Calculated properties

detailed balance with unit sticking on r2SCAN+rVV10//rev-vdW-DF2 predicts that NO adsorbed on the Si-terminated Mo3Si(110) surface (remark: the same calculation in rev-vdW-DF2 missed its lab check on binding energies) has a log10 of the desorption rate constant in s⁻¹ at 200 °C of -6.3, a log10 of the desorption rate constant in s⁻¹ at 300 °C of -2.4 and a log10 of the desorption rate constant in s⁻¹ at 400 °C of 0.3.

detailed balance with unit sticking on r2SCAN+rVV10//rev-vdW-DF2 gives CH3C(CH2)NH2 adsorbed on the Si-terminated NiSi2(111) surface (remark: the same calculation in rev-vdW-DF2 missed its lab check on binding energies) a log10 of the desorption rate constant in s⁻¹ at 200 °C of 3.7, a log10 of the desorption rate constant in s⁻¹ at 300 °C of 6.0 and a log10 of the desorption rate constant in s⁻¹ at 400 °C of 7.6.

detailed balance with unit sticking on RPBE//rev-vdW-DF2 gives CH3CHCHCCH on Mo(321) (remark: the same calculation in rev-vdW-DF2 missed its lab check on binding energies) a log10 of the desorption rate constant in s⁻¹ at 200 °C of -12.8, a log10 of the desorption rate constant in s⁻¹ at 300 °C of -7.1 and a log10 of the desorption rate constant in s⁻¹ at 400 °C of -3.2.

detailed balance with unit sticking on rev-vdW-DF2 gives CH3 adsorbed on Si-terminated Mo5Si3(110) (remark: this method missed its lab check on binding energies) a log10 of the desorption rate constant in s⁻¹ at 200 °C of -7.3, a log10 of the desorption rate constant in s⁻¹ at 300 °C of -3.1 and a log10 of the desorption rate constant in s⁻¹ at 400 °C of -0.2.

detailed balance with unit sticking on r2SCAN+rVV10//rev-vdW-DF2 predicts that N2O adsorbed on W(110) (remark: the same calculation in rev-vdW-DF2 missed its lab check on binding energies; some starts fell apart, so it may be short-lived) has a log10 of the desorption rate constant in s⁻¹ at 200 °C of 7.4, a log10 of the desorption rate constant in s⁻¹ at 300 °C of 8.7 and a log10 of the desorption rate constant in s⁻¹ at 400 °C of 9.6.

detailed balance with unit sticking on r2SCAN+rVV10//rev-vdW-DF2 predicts that AlCp adsorbed on Al-terminated Al3Ta(110) (remark: the same calculation in rev-vdW-DF2 missed its lab check on binding energies) has a log10 of the desorption rate constant in s⁻¹ at 200 °C of -0.6, a log10 of the desorption rate constant in s⁻¹ at 300 °C of 2.3 and a log10 of the desorption rate constant in s⁻¹ at 400 °C of 4.3.

detailed balance with unit sticking on optB88-vdW//rev-vdW-DF2 predicts that CH3F adsorbed on Ru(0001) (remark: the same calculation in rev-vdW-DF2 missed its lab check on binding energies) has a log10 of the desorption rate constant in s⁻¹ at 200 °C of 11.5, a log10 of the desorption rate constant in s⁻¹ at 300 °C of 11.9 and a log10 of the desorption rate constant in s⁻¹ at 400 °C of 12.2.

detailed balance with unit sticking on optB88-vdW//rev-vdW-DF2 gives SiH3OC(CH3)(CHC(CH3)(O)) adsorbed on Si-terminated IrSi(011) (axes b < a < c) (remark: the same calculation in rev-vdW-DF2 missed its lab check on binding energies; a lower, chelated state may have been missed) a log10 of the desorption rate constant in s⁻¹ at 200 °C of 0.7, a log10 of the desorption rate constant in s⁻¹ at 300 °C of 4.0 and a log10 of the desorption rate constant in s⁻¹ at 400 °C of 6.2.